Relaxed structures from a DFT study of Ni at the Σ11 (113)[1-10] symmetric tilt grain boundary in bcc Mo

They can include metastable forms and reference structures, such as a clean host or a free molecule. Learned potentials proposed many of the starting structures, and made any amorphous part.

A periodic cell (Mo167Ni), relaxed in r2SCAN with the first 24 atoms held:
168
Lattice="6.6838 7.3892 0 -6.6838 7.3892 0 0 0 27.1508" pbc="T T T"
Mo -1.114 4.393 0.204
Mo 3.342 4.393 0.204
Mo -5.57 7.175 0.159
Mo -1.114 7.175 0.159
Mo 3.342 7.175 0.159
Mo 1.114 11.782 0.204
Mo -1.114 1.754 0.411
Mo -3.342 9.143 0.411
Mo 1.114 9.143 0.411
Mo -3.342 6.43 1.465
Mo 1.114 6.43 1.465
Mo 5.57 6.43 1.465
Mo -3.342 3.718 1.669
Mo 1.114 3.717 1.669
Mo -1.114 11.107 1.669
Mo -5.57 8.432 25.178
Mo -1.114 8.432 25.178
Mo 3.342 8.432 25.178
Mo 1.114 3.627 25.896
Mo -1.114 11.016 25.896
Mo 3.342 11.016 25.896
Mo -3.342 6.364 26.037
Mo 1.114 6.364 26.037
Mo 5.57 6.364 26.037
Mo -5.569 8.517 2.297
Mo -1.114 8.518 2.292
Mo 3.342 8.519 2.292
Mo -1.114 5.72 2.759
Mo 3.341 5.72 2.759
Mo 1.113 13.112 2.756
Mo -1.114 3.077 3.095
Mo -3.343 10.467 3.095
Mo 1.113 10.468 3.094
Mo -3.342 7.794 3.668
Mo 1.114 7.794 3.664
Mo 5.571 7.794 3.668
Mo 1.114 5.047 4.159
Mo -3.342 5.051 4.155
Mo -1.115 12.44 4.155
Mo 1.115 2.41 4.586
Mo -1.115 9.801 4.582
Mo 3.345 9.801 4.581
Mo -5.569 7.094 5.094
Mo -1.114 7.094 5.085
Mo 3.343 7.094 5.084
Mo -1.113 4.408 5.564
Mo 3.342 4.408 5.564
Mo 1.115 11.801 5.556
Mo -1.112 1.741 6.015
Mo -3.342 9.13 6.015
Mo 1.115 9.131 6.008
Mo -3.342 6.437 6.503
Mo 1.116 6.437 6.495
Mo 5.574 6.438 6.503
Mo -3.342 3.748 6.979
Mo 1.116 3.734 7.003
Mo -1.11 11.137 6.979
Mo -5.568 8.449 7.476
Mo -1.116 8.449 7.458
Mo 3.347 8.449 7.458
Mo -1.112 5.748 7.945
Mo 3.344 5.748 7.945
Mo 1.116 13.147 7.966
Mo -1.11 3.078 8.412
Mo -3.34 10.468 8.412
Mo 1.117 10.478 8.395
Mo -3.351 7.797 8.881
Mo 1.116 7.793 8.857
Mo 5.584 7.797 8.881
Mo -3.337 5.08 9.378
Mo 1.117 5.074 9.374
Mo -1.115 12.47 9.377
Mo -1.105 9.839 9.805
Mo 3.34 9.839 9.804
Mo 1.117 2.421 9.889
Mo -5.567 7.088 10.322
Mo -1.107 7.08 10.262
Mo 3.341 7.081 10.262
Mo -1.106 4.412 10.895
Mo 3.341 4.412 10.894
Mo 1.118 11.812 10.897
Mo -1.123 1.761 11.219
Mo -3.326 9.15 11.218
Mo 1.117 9.161 11.185
Mo -3.328 6.346 11.613
Mo 5.563 6.345 11.613
Mo 1.118 6.356 11.62
Mo -3.334 3.766 12.31
Mo 1.118 3.814 12.323
Mo -1.116 11.155 12.309
Ni -5.566 8.573 12.439
Mo -1.098 8.431 12.461
Mo 3.333 8.431 12.461
Mo -1.105 3.03 13.75
Mo -3.387 7.637 13.709
Mo 1.119 7.639 13.744
Mo 5.625 7.638 13.71
Mo -3.346 10.418 13.748
Mo 1.116 10.425 13.766
Mo 1.115 13.103 13.811
Mo -1.136 5.678 13.947
Mo 3.367 5.679 13.947
Mo -5.564 8.418 14.948
Mo -1.129 8.391 15.028
Mo 3.367 8.392 15.028
Mo -3.344 3.725 15.218
Mo 1.118 3.737 15.229
Mo -1.105 11.114 15.217
Mo -3.344 6.311 15.828
Mo 5.578 6.311 15.828
Mo 1.117 6.307 15.864
Mo -1.093 1.709 16.299
Mo -3.355 9.097 16.298
Mo 1.117 9.1 16.322
Mo -1.113 4.352 16.644
Mo 3.347 4.352 16.643
Mo 1.117 11.747 16.638
Mo -5.567 7.021 17.197
Mo -1.117 7.02 17.221
Mo 3.352 7.02 17.221
Mo 1.118 2.368 17.692
Mo -1.11 9.763 17.705
Mo 3.346 9.763 17.705
Mo -3.343 5.009 18.136
Mo 1.116 5.011 18.137
Mo -1.109 12.399 18.136
Mo -3.343 7.716 18.634
Mo 1.116 7.721 18.645
Mo 5.575 7.716 18.634
Mo -1.109 3.006 19.113
Mo -3.342 10.395 19.112
Mo 1.117 10.398 19.12
Mo -1.113 5.674 19.56
Mo 3.345 5.674 19.56
Mo 1.116 13.064 19.558
Mo -5.568 8.365 20.046
Mo -1.114 8.368 20.051
Mo 3.345 8.368 20.051
Mo 1.116 3.666 20.533
Mo -1.113 11.059 20.534
Mo 3.343 11.058 20.534
Mo -3.342 6.35 21.014
Mo 1.115 6.351 21.015
Mo 5.572 6.35 21.014
Mo -1.112 1.66 21.502
Mo -3.341 9.05 21.502
Mo 1.115 9.052 21.505
Mo -1.113 4.325 21.958
Mo 3.342 4.325 21.958
Mo 1.115 11.715 21.958
Mo -5.569 6.999 22.415
Mo -1.113 7 22.416
Mo 3.344 6.999 22.417
Mo 1.115 2.325 22.932
Mo -1.113 9.715 22.933
Mo 3.344 9.714 22.933
Mo -3.342 4.952 23.375
Mo 1.114 4.951 23.375
Mo -1.115 12.341 23.376
Mo -3.342 7.705 23.826
Mo 1.114 7.705 23.828
Mo 5.571 7.705 23.827
Mo -1.114 2.984 24.464
Mo -3.343 10.373 24.465
Mo 1.114 10.374 24.466
Mo -1.114 5.628 24.762
Mo 3.343 5.628 24.762
Mo 1.115 13.017 24.761

A periodic cell (Mo167Ni), relaxed in r2SCAN with the first 24 atoms held:
168
Lattice="6.6838 7.3892 0 -6.6838 7.3892 0 0 0 27.1508" pbc="T T T"
Mo -1.114 4.393 0.204
Mo 3.342 4.393 0.204
Mo -5.57 7.175 0.159
Mo -1.114 7.175 0.159
Mo 3.342 7.175 0.159
Mo 1.114 11.782 0.204
Mo -1.114 1.754 0.411
Mo -3.342 9.143 0.411
Mo 1.114 9.143 0.411
Mo -3.342 6.43 1.465
Mo 1.114 6.43 1.465
Mo 5.57 6.43 1.465
Mo -3.342 3.718 1.669
Mo 1.114 3.717 1.669
Mo -1.114 11.107 1.669
Mo -5.57 8.432 25.178
Mo -1.114 8.432 25.178
Mo 3.342 8.432 25.178
Mo 1.114 3.627 25.896
Mo -1.114 11.016 25.896
Mo 3.342 11.016 25.896
Mo -3.342 6.364 26.037
Mo 1.114 6.364 26.037
Mo 5.57 6.364 26.037
Mo -5.57 8.52 2.288
Mo -1.113 8.52 2.287
Mo 3.342 8.52 2.288
Mo -1.115 5.722 2.754
Mo 3.341 5.721 2.753
Mo 1.113 13.11 2.754
Mo -1.115 3.079 3.091
Mo -3.342 10.468 3.089
Mo 1.114 10.469 3.089
Mo -3.342 7.797 3.659
Mo 1.114 7.797 3.66
Mo 5.57 7.797 3.66
Mo -3.343 5.052 4.15
Mo 1.114 5.052 4.15
Mo -1.114 12.441 4.151
Mo 1.115 2.413 4.576
Mo -1.113 9.803 4.575
Mo 3.343 9.802 4.576
Mo -5.57 7.097 5.078
Mo -1.113 7.097 5.076
Mo 3.343 7.097 5.078
Mo -1.113 4.411 5.552
Mo 3.343 4.412 5.553
Mo 1.114 11.801 5.554
Mo -1.113 1.745 6.002
Mo -3.341 9.135 6
Mo 1.115 9.135 6
Mo -3.341 6.44 6.487
Mo 1.118 6.44 6.487
Mo 5.572 6.439 6.489
Mo -3.342 3.746 6.973
Mo 1.117 3.747 6.973
Mo -1.113 11.134 6.978
Mo -1.112 8.454 7.45
Mo -5.571 8.453 7.451
Mo 3.346 8.454 7.451
Mo -1.112 5.752 7.932
Mo 3.346 5.751 7.937
Mo 1.114 13.14 7.937
Mo -1.111 3.087 8.391
Mo -3.338 10.474 8.396
Mo 1.116 10.474 8.396
Mo -3.344 7.801 8.848
Mo 1.121 7.801 8.849
Mo 5.572 7.799 8.854
Mo -3.343 5.08 9.359
Mo 1.119 5.081 9.36
Mo -1.112 12.47 9.365
Mo 1.116 2.459 9.816
Mo -1.111 9.836 9.815
Mo 3.346 9.848 9.816
Mo -1.112 7.084 10.245
Mo -5.569 7.087 10.257
Mo 3.346 7.087 10.256
Mo -1.111 4.42 10.899
Mo 3.35 4.417 10.899
Mo 1.112 11.805 10.898
Mo -1.11 1.777 11.193
Mo -3.339 9.16 11.196
Mo 1.118 9.16 11.197
Mo -3.351 6.359 11.584
Mo 1.126 6.359 11.585
Mo 5.573 6.351 11.612
Mo -3.331 3.783 12.33
Mo 1.109 3.783 12.331
Mo -1.112 11.148 12.321
Mo -5.557 8.416 12.466
Mo -1.111 8.381 12.465
Mo 3.336 8.415 12.465
Ni -1.095 5.719 13.668
Mo -3.335 7.572 13.749
Mo 1.114 7.575 13.748
Mo 5.574 7.624 13.736
Mo -1.112 2.984 13.769
Mo -3.319 10.366 13.768
Mo 1.095 10.367 13.768
Mo 3.36 5.616 13.942
Mo 1.099 13.005 13.934
Mo -1.11 8.314 15.049
Mo -5.556 8.373 15.037
Mo 3.338 8.374 15.037
Mo -3.322 3.716 15.213
Mo 1.1 3.716 15.214
Mo -1.111 11.066 15.231
Mo -3.339 6.292 15.909
Mo 1.116 6.292 15.906
Mo 5.573 6.285 15.858
Mo -1.11 1.696 16.328
Mo -3.341 9.087 16.322
Mo 1.12 9.086 16.322
Mo -1.111 4.35 16.64
Mo 3.349 4.333 16.643
Mo 1.114 11.723 16.643
Mo -5.566 7.003 17.23
Mo 3.343 7.003 17.23
Mo -1.111 7.009 17.267
Mo 1.114 2.371 17.71
Mo -1.11 9.747 17.714
Mo 3.348 9.76 17.71
Mo -1.112 12.391 18.144
Mo -3.344 5 18.155
Mo 1.12 5.001 18.155
Mo -3.347 7.713 18.664
Mo 1.125 7.713 18.664
Mo 5.572 7.708 18.652
Mo -1.111 3.003 19.127
Mo -3.339 10.39 19.125
Mo 1.116 10.391 19.125
Mo -1.112 5.666 19.584
Mo 3.347 5.663 19.572
Mo 1.113 13.053 19.572
Mo -5.573 8.361 20.058
Mo -1.112 8.364 20.066
Mo 3.348 8.361 20.057
Mo 1.117 3.66 20.547
Mo -1.112 11.049 20.542
Mo 3.343 11.049 20.548
Mo -3.343 6.345 21.027
Mo 1.118 6.345 21.027
Mo 5.571 6.344 21.023
Mo -1.112 1.657 21.513
Mo -3.34 9.047 21.516
Mo 1.116 9.047 21.516
Mo -1.113 4.319 21.968
Mo 3.343 4.321 21.967
Mo 1.114 11.71 21.966
Mo -5.569 6.995 22.424
Mo -1.113 6.994 22.428
Mo 3.344 6.995 22.424
Mo 1.115 2.322 22.935
Mo -1.113 9.714 22.939
Mo 3.344 9.712 22.935
Mo -3.343 4.947 23.384
Mo 1.115 4.947 23.383
Mo -1.114 12.337 23.381
Mo -3.342 7.703 23.832
Mo 1.115 7.704 23.832
Mo 5.57 7.704 23.832
Mo -1.114 2.982 24.47
Mo -3.342 10.371 24.471
Mo 1.114 10.371 24.472
Mo -1.113 5.627 24.766
Mo 3.343 5.626 24.766
Mo 1.115 13.016 24.766

A slab (Mo167Ni), relaxed in r2SCAN with the first 24 atoms held:
168
Lattice="6.6838 7.3892 0 -6.6838 7.3892 0 0 0 38.97" pbc="T T F"
Mo -5.569 8.437 18.043
Mo -1.113 8.437 18.043
Mo 3.343 8.437 18.043
Mo 1.115 3.625 18.766
Mo -1.113 11.015 18.766
Mo 3.343 11.015 18.766
Mo -3.341 6.361 18.899
Mo 1.115 6.361 18.899
Mo 5.571 6.361 18.899
Mo -1.113 4.411 20.211
Mo 3.343 4.411 20.211
Mo -5.569 7.198 20.186
Mo -1.113 7.197 20.186
Mo 3.343 7.198 20.186
Mo 1.115 11.8 20.211
Mo -1.113 1.77 20.384
Mo -3.341 9.159 20.384
Mo 1.115 9.159 20.384
Mo -3.341 6.44 21.475
Mo 1.115 6.44 21.475
Mo 5.571 6.44 21.475
Mo -3.341 3.725 21.682
Mo 1.115 3.724 21.682
Mo -1.113 11.114 21.682
Mo 1.114 7.739 6.505
Mo 5.567 7.737 6.505
Ni -3.343 7.81 6.754
Mo -1.127 2.912 6.95
Mo 1.125 10.302 6.949
Mo -3.345 10.404 6.944
Mo 3.341 5.591 7.353
Mo -1.183 5.669 7.361
Mo 1.183 13.055 7.362
Mo -5.629 8.311 7.708
Mo -1.056 8.311 7.707
Mo 3.342 8.328 7.704
Mo 1.117 3.634 8.158
Mo -1.115 11.023 8.158
Mo 3.343 10.993 8.178
Mo 1.111 6.34 8.601
Mo 5.573 6.34 8.601
Mo -3.341 6.289 8.657
Mo -3.341 9.072 9.109
Mo -1.111 1.685 9.157
Mo 1.115 9.074 9.157
Mo -1.102 4.365 9.61
Mo 3.343 4.366 9.617
Mo 1.105 11.755 9.61
Mo -5.57 7.044 10.095
Mo -1.111 7.045 10.094
Mo 3.343 7.041 10.104
Mo 1.124 2.325 10.546
Mo -1.122 9.714 10.546
Mo 3.343 9.709 10.565
Mo -3.341 4.995 11.034
Mo 1.114 5.001 11.034
Mo -1.112 12.39 11.034
Mo -3.342 7.685 11.506
Mo 1.108 7.68 11.515
Mo 5.577 7.679 11.515
Mo -1.115 2.982 12.006
Mo -3.341 10.372 11.997
Mo 1.118 10.372 12.006
Mo -1.117 5.666 12.465
Mo 3.342 5.665 12.466
Mo 1.117 13.055 12.465
Mo -5.57 8.36 12.944
Mo -1.111 8.36 12.944
Mo 3.344 8.356 12.948
Mo 1.116 3.651 13.398
Mo -1.114 11.04 13.397
Mo 3.343 11.039 13.41
Mo -3.34 6.34 13.878
Mo 1.115 6.342 13.881
Mo 5.571 6.342 13.881
Mo -1.111 1.65 14.37
Mo -3.34 9.039 14.364
Mo 1.113 9.039 14.369
Mo -1.112 4.32 14.84
Mo 3.343 4.321 14.838
Mo 1.114 11.71 14.839
Mo -5.569 6.999 15.293
Mo -1.112 6.999 15.293
Mo 3.342 6.999 15.294
Mo 1.117 2.323 15.81
Mo -1.114 9.713 15.81
Mo 3.343 9.714 15.81
Mo -3.341 4.945 16.247
Mo 1.115 4.942 16.244
Mo -1.114 12.331 16.244
Mo -3.341 7.697 16.692
Mo 1.114 7.698 16.694
Mo 5.572 7.697 16.694
Mo -1.115 2.978 17.334
Mo -3.342 10.367 17.332
Mo 1.114 10.368 17.334
Mo -1.112 5.626 17.641
Mo 3.343 5.627 17.641
Mo 1.115 13.015 17.641
Mo -5.568 8.526 22.312
Mo -1.112 8.526 22.312
Mo 3.343 8.527 22.312
Mo -1.113 5.727 22.774
Mo 3.342 5.727 22.774
Mo 1.114 13.116 22.774
Mo -1.113 3.087 23.093
Mo -3.341 10.477 23.093
Mo 1.115 10.477 23.093
Mo -3.341 7.812 23.676
Mo 1.115 7.812 23.676
Mo 5.571 7.812 23.676
Mo -3.341 5.069 24.159
Mo 1.115 5.069 24.159
Mo -1.113 12.458 24.159
Mo 1.116 2.427 24.593
Mo -1.112 9.816 24.593
Mo 3.344 9.816 24.593
Mo -5.568 7.113 25.101
Mo -1.112 7.113 25.1
Mo 3.344 7.113 25.101
Mo -1.113 4.42 25.574
Mo 3.342 4.42 25.574
Mo 1.114 11.809 25.574
Mo -1.112 1.758 26.015
Mo -3.34 9.147 26.015
Mo 1.116 9.147 26.015
Mo -3.34 6.449 26.493
Mo 1.116 6.45 26.493
Mo 5.571 6.449 26.493
Mo -3.34 3.765 26.972
Mo 1.116 3.765 26.972
Mo -1.112 11.155 26.972
Mo -5.568 8.459 27.46
Mo -1.112 8.459 27.46
Mo 3.344 8.459 27.46
Mo -1.112 5.78 27.945
Mo 3.344 5.779 27.945
Mo 1.116 13.169 27.945
Mo -1.112 3.105 28.415
Mo -3.34 10.494 28.415
Mo 1.116 10.494 28.415
Mo -3.34 7.828 28.869
Mo 1.116 7.828 28.869
Mo 5.572 7.828 28.868
Mo -3.34 5.155 29.365
Mo 1.116 5.155 29.365
Mo -1.112 12.544 29.365
Mo 1.116 2.473 29.816
Mo -1.112 9.862 29.816
Mo 3.344 9.862 29.816
Mo -5.569 7.131 30.364
Mo -1.113 7.131 30.364
Mo 3.343 7.131 30.364
Mo -1.113 4.404 30.817
Mo 3.343 4.404 30.817
Mo 1.115 11.793 30.817
Mo -1.113 1.718 31.27
Mo -3.341 9.108 31.27
Mo 1.115 9.107 31.27
Mo -3.341 6.388 31.605
Mo 1.115 6.388 31.605
Mo 5.571 6.388 31.605
Mo 1.114 3.686 32.036
Mo -1.114 11.075 32.036
Mo 3.342 11.075 32.036
Mo -5.57 8.512 32.46
Mo -1.114 8.512 32.46
Mo 3.342 8.512 32.46

A slab (Mo167Ni), relaxed in r2SCAN with the first 24 atoms held:
168
Lattice="6.6838 7.3892 0 -6.6838 7.3892 0 0 0 38.97" pbc="T T F"
Mo -5.569 8.437 18.043
Mo -1.113 8.437 18.043
Mo 3.343 8.437 18.043
Mo 1.115 3.625 18.766
Mo -1.113 11.015 18.766
Mo 3.343 11.015 18.766
Mo -3.341 6.361 18.899
Mo 1.115 6.361 18.899
Mo 5.571 6.361 18.899
Mo -1.113 4.411 20.211
Mo 3.343 4.411 20.211
Mo -5.569 7.198 20.186
Mo -1.113 7.197 20.186
Mo 3.343 7.198 20.186
Mo 1.115 11.8 20.211
Mo -1.113 1.77 20.384
Mo -3.341 9.159 20.384
Mo 1.115 9.159 20.384
Mo -3.341 6.44 21.475
Mo 1.115 6.44 21.475
Mo 5.571 6.44 21.475
Mo -3.341 3.725 21.682
Mo 1.115 3.724 21.682
Mo -1.113 11.114 21.682
Mo 1.093 7.759 6.513
Mo 5.589 7.759 6.513
Mo -3.343 7.586 6.558
Mo -1.112 2.932 6.933
Mo 1.109 10.318 6.932
Ni -3.345 10.255 7.176
Mo 3.343 5.599 7.379
Mo -1.117 5.653 7.359
Mo 1.114 13.039 7.36
Mo 3.342 8.338 7.673
Mo -5.53 8.361 7.72
Mo -1.154 8.361 7.719
Mo 1.069 3.661 8.155
Mo -1.07 11.048 8.156
Mo 3.343 11.026 8.156
Mo -3.342 6.339 8.641
Mo 1.131 6.371 8.596
Mo 5.553 6.37 8.596
Mo -1.115 1.699 9.15
Mo 1.117 9.089 9.149
Mo -3.34 9.03 9.219
Mo -1.103 4.376 9.607
Mo 3.342 4.352 9.58
Mo 1.106 11.766 9.606
Mo -5.584 7.042 10.106
Mo -1.099 7.041 10.106
Mo 3.343 7.048 10.093
Mo 1.123 2.33 10.541
Mo -1.121 9.719 10.541
Mo 3.343 9.718 10.546
Mo -3.342 4.995 11.049
Mo 1.122 5.004 11.032
Mo -1.121 12.393 11.031
Mo -3.342 7.681 11.527
Mo 1.115 7.688 11.512
Mo 5.569 7.688 11.512
Mo -1.106 2.985 12.002
Mo -3.341 10.385 12.015
Mo 1.108 10.375 12.002
Mo -1.117 5.667 12.465
Mo 3.342 5.665 12.451
Mo 1.117 13.056 12.464
Mo -5.568 8.363 12.945
Mo -1.113 8.363 12.944
Mo 3.343 8.364 12.943
Mo 1.115 3.655 13.399
Mo -1.114 11.044 13.399
Mo 3.342 11.039 13.399
Mo -3.341 6.345 13.893
Mo 1.117 6.347 13.879
Mo 5.569 6.346 13.879
Mo -1.114 1.654 14.369
Mo -3.341 9.043 14.368
Mo 1.116 9.044 14.369
Mo -1.111 4.322 14.84
Mo 3.342 4.326 14.844
Mo 1.112 11.711 14.84
Mo -5.57 7 15.295
Mo -1.113 7.001 15.295
Mo 3.343 7 15.29
Mo 1.115 2.325 15.811
Mo -1.113 9.714 15.811
Mo 3.343 9.713 15.812
Mo -3.342 4.944 16.24
Mo 1.115 4.945 16.243
Mo -1.114 12.334 16.242
Mo -3.341 7.701 16.701
Mo 1.115 7.698 16.695
Mo 5.57 7.697 16.695
Mo -1.114 2.98 17.334
Mo -3.342 10.37 17.333
Mo 1.113 10.369 17.334
Mo -1.113 5.627 17.642
Mo 3.343 5.628 17.643
Mo 1.115 13.016 17.642
Mo -5.568 8.526 22.312
Mo -1.112 8.527 22.312
Mo 3.344 8.527 22.312
Mo -1.114 5.727 22.774
Mo 3.342 5.727 22.774
Mo 1.114 13.116 22.774
Mo -1.113 3.087 23.093
Mo -3.341 10.476 23.093
Mo 1.115 10.476 23.093
Mo -3.341 7.811 23.676
Mo 1.115 7.811 23.676
Mo 5.571 7.811 23.676
Mo -3.341 5.069 24.159
Mo 1.115 5.069 24.159
Mo -1.113 12.458 24.159
Mo 1.116 2.426 24.593
Mo -1.112 9.816 24.593
Mo 3.344 9.815 24.593
Mo -5.568 7.112 25.101
Mo -1.113 7.112 25.1
Mo 3.343 7.112 25.101
Mo -1.114 4.419 25.574
Mo 3.342 4.419 25.574
Mo 1.114 11.808 25.574
Mo -1.112 1.757 26.015
Mo -3.34 9.146 26.015
Mo 1.116 9.146 26.015
Mo -3.34 6.449 26.492
Mo 1.115 6.449 26.493
Mo 5.571 6.449 26.493
Mo -3.34 3.765 26.973
Mo 1.116 3.765 26.973
Mo -1.112 11.154 26.973
Mo -5.568 8.458 27.46
Mo -1.113 8.458 27.46
Mo 3.343 8.458 27.46
Mo -1.112 5.779 27.945
Mo 3.344 5.779 27.945
Mo 1.116 13.168 27.945
Mo -1.112 3.104 28.415
Mo -3.34 10.493 28.414
Mo 1.116 10.493 28.415
Mo -3.34 7.827 28.869
Mo 1.116 7.827 28.869
Mo 5.572 7.827 28.869
Mo -3.34 5.154 29.365
Mo 1.116 5.154 29.365
Mo -1.112 12.544 29.365
Mo 1.116 2.472 29.816
Mo -1.112 9.861 29.816
Mo 3.344 9.861 29.816
Mo -5.569 7.13 30.364
Mo -1.113 7.13 30.364
Mo 3.343 7.13 30.364
Mo -1.113 4.403 30.817
Mo 3.342 4.403 30.818
Mo 1.114 11.792 30.817
Mo -1.113 1.717 31.27
Mo -3.341 9.107 31.27
Mo 1.115 9.107 31.27
Mo -3.341 6.387 31.606
Mo 1.115 6.387 31.605
Mo 5.571 6.387 31.606
Mo 1.114 3.685 32.036
Mo -1.114 11.075 32.036
Mo 3.342 11.075 32.036
Mo -5.57 8.511 32.46
Mo -1.114 8.511 32.46
Mo 3.342 8.511 32.46

A slab (Mo167Ni), relaxed in r2SCAN with the first 24 atoms held:
168
Lattice="6.6838 7.3892 0 -6.6838 7.3892 0 0 0 38.97" pbc="T T F"
Mo -5.569 8.437 18.043
Mo -1.113 8.437 18.043
Mo 3.343 8.437 18.043
Mo 1.115 3.625 18.766
Mo -1.113 11.015 18.766
Mo 3.343 11.015 18.766
Mo -3.341 6.361 18.899
Mo 1.115 6.361 18.899
Mo 5.571 6.361 18.899
Mo -1.113 4.411 20.211
Mo 3.343 4.411 20.211
Mo -5.569 7.198 20.186
Mo -1.113 7.197 20.186
Mo 3.343 7.198 20.186
Mo 1.115 11.8 20.211
Mo -1.113 1.77 20.384
Mo -3.341 9.159 20.384
Mo 1.115 9.159 20.384
Mo -3.341 6.44 21.475
Mo 1.115 6.44 21.475
Mo 5.571 6.44 21.475
Mo -3.341 3.725 21.682
Mo 1.115 3.724 21.682
Mo -1.113 11.114 21.682
Mo -3.283 7.682 6.529
Mo 1.053 7.681 6.529
Mo 5.568 7.763 6.501
Mo -1.116 2.853 6.928
Mo -3.34 10.292 6.948
Mo 1.109 10.294 6.95
Mo 3.345 5.6 7.378
Mo 1.112 12.99 7.378
Ni -1.115 5.627 7.542
Mo -5.553 8.33 7.684
Mo -1.115 8.322 7.713
Mo 3.324 8.329 7.684
Mo 1.086 3.631 8.171
Mo -1.114 11.02 8.164
Mo 3.371 11.021 8.171
Mo -3.35 6.357 8.603
Mo 1.122 6.358 8.602
Mo 5.57 6.365 8.614
Mo -1.113 1.679 9.159
Mo -3.346 9.078 9.151
Mo 1.12 9.078 9.15
Mo -1.113 4.348 9.65
Mo 3.342 4.369 9.605
Mo 1.115 11.758 9.606
Mo -5.571 7.042 10.101
Mo -1.114 7.017 10.086
Mo 3.343 7.042 10.101
Mo 1.12 2.32 10.545
Mo 3.337 9.709 10.545
Mo -1.114 9.71 10.551
Mo -3.335 4.996 11.035
Mo 1.109 4.997 11.037
Mo -1.114 12.388 11.033
Mo -3.34 7.672 11.513
Mo 1.111 7.673 11.513
Mo 5.57 7.681 11.519
Mo -1.113 2.977 12.007
Mo -3.342 10.372 12.009
Mo 1.115 10.372 12.009
Mo -1.114 5.667 12.473
Mo 3.338 5.66 12.461
Mo 1.117 13.049 12.462
Mo -5.572 8.357 12.945
Mo -1.113 8.351 12.934
Mo 3.346 8.357 12.945
Mo 1.114 3.647 13.397
Mo -1.113 11.039 13.401
Mo 3.343 11.037 13.396
Mo -3.34 6.342 13.883
Mo 1.114 6.342 13.883
Mo 5.572 6.337 13.88
Mo -1.113 1.65 14.376
Mo -3.34 9.041 14.367
Mo 1.114 9.041 14.367
Mo -1.113 4.317 14.839
Mo 3.342 4.32 14.843
Mo 1.115 11.709 14.843
Mo -5.569 6.997 15.292
Mo -1.113 7.001 15.295
Mo 3.342 6.997 15.291
Mo 1.115 2.322 15.812
Mo -1.113 9.71 15.807
Mo 3.343 9.711 15.812
Mo -3.342 4.941 16.243
Mo 1.114 4.942 16.243
Mo -1.114 12.332 16.243
Mo -3.341 7.698 16.695
Mo 1.114 7.698 16.695
Mo 5.571 7.695 16.691
Mo -1.114 2.98 17.337
Mo -3.341 10.368 17.332
Mo 1.113 10.368 17.332
Mo -1.113 5.626 17.641
Mo 3.342 5.626 17.644
Mo 1.115 13.016 17.644
Mo -5.568 8.526 22.313
Mo -1.112 8.527 22.312
Mo 3.344 8.526 22.312
Mo -1.114 5.727 22.774
Mo 3.342 5.727 22.774
Mo 1.114 13.116 22.774
Mo -1.113 3.087 23.093
Mo -3.341 10.476 23.093
Mo 1.115 10.476 23.093
Mo -3.341 7.811 23.676
Mo 1.115 7.812 23.676
Mo 5.571 7.811 23.677
Mo -3.341 5.068 24.159
Mo 1.115 5.068 24.159
Mo -1.113 12.458 24.159
Mo 1.116 2.426 24.593
Mo -1.112 9.816 24.593
Mo 3.344 9.816 24.593
Mo -5.568 7.112 25.101
Mo -1.112 7.112 25.1
Mo 3.344 7.112 25.1
Mo -1.113 4.419 25.574
Mo 3.342 4.419 25.574
Mo 1.114 11.809 25.574
Mo -1.112 1.757 26.015
Mo -3.34 9.146 26.015
Mo 1.116 9.146 26.014
Mo -3.34 6.449 26.492
Mo 1.115 6.449 26.492
Mo 5.571 6.449 26.493
Mo -3.34 3.765 26.972
Mo 1.115 3.765 26.972
Mo -1.112 11.154 26.972
Mo -5.568 8.458 27.46
Mo -1.112 8.458 27.459
Mo 3.343 8.458 27.46
Mo -1.112 5.779 27.945
Mo 3.344 5.779 27.945
Mo 1.116 13.168 27.945
Mo -1.112 3.104 28.415
Mo -3.34 10.493 28.414
Mo 1.116 10.493 28.414
Mo -3.34 7.827 28.868
Mo 1.116 7.827 28.868
Mo 5.572 7.827 28.868
Mo -3.34 5.155 29.364
Mo 1.116 5.155 29.364
Mo -1.112 12.544 29.364
Mo 1.116 2.473 29.816
Mo -1.112 9.862 29.816
Mo 3.344 9.862 29.816
Mo -5.569 7.131 30.364
Mo -1.113 7.131 30.364
Mo 3.343 7.131 30.364
Mo -1.113 4.403 30.817
Mo 3.342 4.403 30.817
Mo 1.114 11.792 30.817
Mo -1.113 1.718 31.27
Mo -3.341 9.107 31.27
Mo 1.115 9.107 31.27
Mo -3.341 6.387 31.605
Mo 1.115 6.387 31.605
Mo 5.571 6.387 31.605
Mo 1.114 3.686 32.036
Mo -1.114 11.075 32.036
Mo 3.342 11.075 32.036
Mo -5.57 8.511 32.459
Mo -1.114 8.511 32.459
Mo 3.342 8.511 32.459
